1. SrAgO₂ (C2/m, No. 12), Hg_Ag (10-fold site), 1 in 6: hybrid DFT (HSE06) (remark: doubtful: it includes the strain energy of another functional's geometry) substitutional energy 0.23 eV
2. La₄GeAs₂ (I4̄2d, No. 122), In_Ge, 1 in 4: hybrid DFT (HSE06) substitutional energy 1.19 eV
3. ditantalum silicide (I4/mcm, No. 140), Pd_Ta, 1 in 16: hybrid DFT (HSE06) substitutional energy 0.72 eV
4. BaCa3Al8 (Cm), Zn substituting for Al (site 2 of 4), 1 in 24: DFT (PBEsol) substitutional energy 0.16 eV
5. K2NiF4-type distrontium ruthenate, H_O (next to 1 Ru), 1 in 20: DFT (PBEsol) substitutional energy 3.12 eV
6. TaNbRu5Co (P4/mmm), Ni substituting for Co, 1 in 4: hybrid DFT (HSE06) substitutional energy -0.98 eV
7. thortveitite-type Sc2Ge2O7 (C2/m), Ru substituting for Ge, 1 in 6: SG4 (remark: doubtful: it includes the strain energy of another functional's geometry) substitutional energy 4.28 eV
8. D022 VAl3 (I4/mmm), Sn substituting for Al (site 2 of 2), 1 in 27: DFT (r2SCAN) substitutional energy 1.32 eV
9. YCr2O6 (P-31m), Ni substituting for Cr, 1 in 6: vdW-DF (remark: doubtful: it includes the strain energy of another functional's geometry) substitutional energy 4.11 eV
10. LuAgSn (P31m), Ga substituting for Sn (next to 3 Ag and 6 Lu), 1 in 9: hybrid DFT (HSE06) substitutional energy 0.19 eV
11. AuSn3Sb2 (I4/mmm), Mg substituting for Sn (next to 4 Au and 2 Sb), 1 in 15: DFT (PBEsol) substitutional energy -0.18 eV
12. 15R-SiC (R3m), Te substituting for Si (site 4 of 5), 1 in 35: PET-OMat-S+D3(BJ) (machine-learned potential) substitutional energy 5.01 eV
13. Sr2CaInN (P4/mmm), Pb substituting for Sr, 1 in 16: DFT (r2SCAN) substitutional energy 1.01 eV
14. Sc4IrPt2Zn (R-3m), Zr substituting for Sc (8-fold site), 1 in 16: MACE-MPA-0 (machine-learned potential) substitutional energy 0.55 eV
15. ferroelectric lithium tantalate (R3c, No. 161), Ge_O, 1 in 24: DFT (PBEsol) substitutional energy 9.12 eV
16. hexagonal pentaniobium trisilicide, Cd_Nb (8-fold site), 1 in 20: SCAN+rVV10 (remark: doubtful: it includes the strain energy of another functional's geometry) substitutional energy 2.76 eV
17. Sn₇ZnO₈ (Amm2, No. 38), Cu_Sn (site 2 of 5), 1 in 14: HSE06+D3(BJ) (remark: doubtful: it includes the strain energy of another functional's geometry) substitutional energy 1.91 eV
18. MgSc₄PdCu₂ (R3̄m, No. 166), Au_Pd, 1 in 4: DFT (PBEsol) substitutional energy 0.09 eV
19. Pt₂SSe₂Te (Pm, No. 6), As_Te (site 2 of 2), 1 in 4: rev-vdW-DF2 (remark: doubtful: it includes the strain energy of another functional's geometry) substitutional energy 0.26 eV
20. Ca₂RhNiGe₂ (P4̄m2, No. 115), Pt_Rh, 1 in 4: DFT (PBEsol) substitutional energy -0.12 eV
21. Ta₂W₃Mo₂ (C2/m, No. 12), Hf_Ta, 1 in 8: DFT (r2SCAN) substitutional energy 0.77 eV
22. Pt₂Si₃ (P6₃/mmc, No. 194), Au_Pt, 1 in 16: hybrid DFT (HSE06) (remark: doubtful: it includes the strain energy of another functional's geometry) substitutional energy 2.16 eV
23. W₃MoS₇Se (Pm, No. 6), Br_S (site 6 of 7), 1 in 28: r2SCAN+SOC (remark: doubtful: it includes the strain energy of another functional's geometry) substitutional energy 2.15 eV
24. Mg7Sb (P-6m2), In substituting for Mg (site 2 of 3), 1 in 42: optB88-vdW (remark: doubtful: it includes the strain energy of another functional's geometry) substitutional energy -0.31 eV